Simulation summary

C10H10CdCl2N2 in P21/c; r2SCAN+rVV10; elastic constant (C11) 26.0 GPa; elastic constant (C12) 8.9 GPa; elastic constant (C13) 9.0 GPa; elastic constant (C22) 27.0 GPa; elastic constant (C23) 13.0 GPa; elastic constant (C33) 31.8 GPa
northupite (Na3Mg(CO3)2Cl); DFT-r2SCAN; nearest neighbours (C–O) 1.28 Å; nearest neighbours (Mg–O) 2.07 Å; nearest neighbours (Na–O) 2.38 Å; nearest neighbours (Na–Cl) 2.86 Å